With PBEsol on HSE06 geometries, we obtain for N on O's site in InGaZnO4 in P2/m (Ga and Zn ordered in rows, charge +1, spin 1, on the O site with 2 Ga and 2 Zn at a mean 1.99 Å, about Cs symmetry, nucleus: In with 6 O at 2.15 to 2.25 Å, 3.12 Å from the atom with the most spin) (remark: this charge is never the stable one) a quadrupole coupling eQVzz/h of ¹¹⁵In of 188 MHz and a net spin on the atom (in its Voronoi cell) of -0.002 electrons.
With DD-PBE0 on HSE06 geometries, we obtain for a Mg_In center in bixbyite In2O3 (charge +1, spin 1, on the In site with 6 O at a mean 2.19 Å, about C1 symmetry, nucleus: In with 6 O at 2.12 to 2.32 Å, 4.28 Å from the atom with the most spin) (remark: a lower, rearranged state exists) a quadrupole coupling eQVzz/h of ¹¹⁵In of -115 MHz and a net spin on the atom (in its Voronoi cell) of 0.000 electrons.